ωB97X-D3(BJ) gives gaseous CoH2 (name: cobalt dihydride) a distance from the cobalt centre to a ligand hydrogen atom of 1.605 Å and a H–Co–H angle of 180 °.
ωB97X-D3(BJ) predicts that gaseous CoH(CO)4 (name: tetracarbonylhydridocobalt) has a Co-H internuclear distance of 1.470 Å, a min. Co-C distance (centre to ligand) of 1.797 Å, a longest centre–ligand distance r_max(Co–C) of 1.809 Å, a smallest carbon–cobalt–carbon angle of 99 °, a maximum bond angle θ(C-Co-C) of 118 ° and a C-Co-H bond angle (min.) of 81 °.